r²SCAN predicts that CuAl3 intermetallic in No. 62 has an imaginary dielectric function ε2 (interband only) at 3 eV of 15 and an imaginary dielectric function ε2 (interband only) at 5 eV of 3.6.
r²SCAN predicts that CaAu3Al3 intermetallic in No. 11 has an imaginary dielectric function ε2 (interband only) at 0.5 eV of 110, an imaginary dielectric function ε2 (interband only) at 0.75 eV of 78, an imaginary dielectric function ε2 (interband only) at 1 eV of 51, an imaginary dielectric function ε2 (interband only) at 1.25 eV of 37, an imaginary dielectric function ε2 (interband only) at 1.5 eV of 24 and an imaginary dielectric function ε2 (interband only) at 2 eV of 14.
r²SCAN predicts that Y5Ni3 intermetallic in No. 193 has an imaginary dielectric function ε2 (interband only) at 3 eV of 12 and an imaginary dielectric function ε2 (interband only) at 5 eV of 4.6.
r²SCAN predicts that Mg6ZnAl intermetallic in No. 187 has an imaginary dielectric function ε2 (interband only) at 3 eV of 4.7 and an imaginary dielectric function ε2 (interband only) at 5 eV of 0.81.
r²SCAN predicts that Ti2VRh5 intermetallic in No. 55 has an imaginary dielectric function ε2 (interband only) at 0.5 eV of 89, an imaginary dielectric function ε2 (interband only) at 0.75 eV of 49, an imaginary dielectric function ε2 (interband only) at 1 eV of 38, an imaginary dielectric function ε2 (interband only) at 1.25 eV of 36, an imaginary dielectric function ε2 (interband only) at 1.5 eV of 35 and an imaginary dielectric function ε2 (interband only) at 2 eV of 32.
r²SCAN predicts that HfZr9In2 in P4/mmm has an imaginary dielectric function ε2 (interband only) at 0.5 eV of 87, an imaginary dielectric function ε2 (interband only) at 0.75 eV of 72, an imaginary dielectric function ε2 (interband only) at 1 eV of 52, an imaginary dielectric function ε2 (interband only) at 1.25 eV of 45, an imaginary dielectric function ε2 (interband only) at 1.5 eV of 30 and an imaginary dielectric function ε2 (interband only) at 2 eV of 21.
r²SCAN predicts that Ta6CrGa2 in P-62m has an imaginary dielectric function ε2 (interband only) at 3 eV of 16 and an imaginary dielectric function ε2 (interband only) at 5 eV of 13.
r²SCAN gives CuAgZn4 intermetallic in No. 123 an imaginary dielectric function ε2 (interband only) at 3 eV of 14 and an imaginary dielectric function ε2 (interband only) at 5 eV of 3.2.
r²SCAN predicts that Pt3Cu5 intermetallic in No. 12 has an imaginary dielectric function ε2 (interband only) at 0.5 eV of 73, an imaginary dielectric function ε2 (interband only) at 0.75 eV of 38, an imaginary dielectric function ε2 (interband only) at 1 eV of 29, an imaginary dielectric function ε2 (interband only) at 1.25 eV of 25, an imaginary dielectric function ε2 (interband only) at 1.5 eV of 22 and an imaginary dielectric function ε2 (interband only) at 2 eV of 18.
r²SCAN predicts that Sc8Sb3PTe4 in R-3m has an imaginary dielectric function ε2 (interband only) at 3 eV of 9.9 and an imaginary dielectric function ε2 (interband only) at 5 eV of 8.1.
r²SCAN gives ZrAg2Au intermetallic in No. 119 an imaginary dielectric function ε2 (interband only) at 0.5 eV of 83, an imaginary dielectric function ε2 (interband only) at 0.75 eV of 51, an imaginary dielectric function ε2 (interband only) at 1 eV of 27, an imaginary dielectric function ε2 (interband only) at 1.25 eV of 17, an imaginary dielectric function ε2 (interband only) at 1.5 eV of 16 and an imaginary dielectric function ε2 (interband only) at 2 eV of 12.
r²SCAN gives the palladium selenide Pd3Se in No. 63 an imaginary dielectric function ε2 (interband only) at 0.5 eV of 56, an imaginary dielectric function ε2 (interband only) at 0.75 eV of 48, an imaginary dielectric function ε2 (interband only) at 1 eV of 34, an imaginary dielectric function ε2 (interband only) at 1.25 eV of 33, an imaginary dielectric function ε2 (interband only) at 1.5 eV of 27 and an imaginary dielectric function ε2 (interband only) at 2 eV of 13.